{"compound": "orthorhombic Nb6MoRu", "space_group": "Pmmm, orthorhombic", "method": "mBEEF", "density of states within about 0.2 eV of the Fermi level [states/eV per atom]": 0.672}
{"compound": "rhombohedral LaZrP2", "space_group": "R-3m, rhombohedral", "method": "optB88-vdW", "density of states within about 0.2 eV of the Fermi level [states/eV per atom]": 0.427, "mean Fermi velocity [10⁵ m/s]": 5.623}
{"compound": "ZrZn2Sb", "space_group": "I-4m2", "method": "HSEsol", "density of states within about 0.2 eV of the Fermi level [states/eV per atom]": 0.280, "mean Fermi velocity [10⁵ m/s]": 6.377}
{"compound": "tetragonal LaPtBiO", "space_group": "P4/nmm, tetragonal", "method": "WC", "density of states within about 0.2 eV of the Fermi level [states/eV per atom]": 0.481}